Calculated properties

crystal, symmetry, system, theory, result
gamma-Nb₄N₃, -, (1 0 0) face, RPBE, RPBE-calculated oxygen adsorption energy ΔE_O* -1.282 eV
Pd5B, P21/c, (11-1) surface, DFT (r2SCAN), work function Φ 4.58 eV
BiSb3Se6, P21/m, -, r2SCAN+rVV10, calculated density 6.13 g/cc; energy relative to competing phases 23 meV per atom; cohesive energy of the solid 3.02 eV per atom
Na2LiAlP2, Ibam, -, r2SCAN+rVV10, heat of formation -0.76 eV per atom